Calculated properties

Calculations on Li$_{2}$SrSiO$_{4}$ (lithium strontium orthosilicate) in I$\bar{4}$2m with r2SCAN yield a mass density of 3.61 g cm⁻³, an energy relative to competing phases of 9 meV/atom and a cohesive energy of 5.50 eV per atom.
Calculations on Ni12Pt12B in Fmmm with r2SCAN yield a calculated band gap E$_{g}$ of 0.0 eV.